Simulation summary

formula, space group, case, theory, result
Al(CO3)(OH), Cc, -, HSE06, volume per atom 10.6 Å³/atom
orthorhombic palladium monosilicide, -, -, r²SCAN, bulk modulus B 163 GPa
NaSiB3, R-3m, -, GGA-PBE, calculated band gap 2.62 eV
beryllium carbonate, "P3_121, trigonal", "gap: HSE06, wavelength: 589, thickness: 500", r²SCAN, calculated EP at the smallest direct gap 0.00 eV